Zr₃MgAs (No. 221) / DFT (PBEsol) (remark: without LO-TO splitting) / highest-frequency Γ mode without LO–TO splitting: 393 cm^-1